Calculated properties

At the r²SCAN level, Mn2GeSe4 in I-42m (-2.4% axial strain along [001] at fixed cross-section) (remark: doubtful: it relaxed to a cell whose proportions differ from the given one's by over 8%) shows a mean electron effective mass of 0.87 m_e.
At the r²SCAN level, Ba5Bi2O2 in P4/mmm shows a mean electron effective mass of 0.22 m_e.
According to vdW-DF2, MgRh2S4 in Fd-3m has a mean electron effective mass of 0.39 m_e.
In experiments on SiO2 (amorphous), the electron mass is 0.5 m_e (film, tunnelling effective mass, thermally grown thin oxide, Fowler-Nordheim tunnelling). According to r²SCAN, SiO2 in Ama2 has a mean electron effective mass of 0.56 m_e.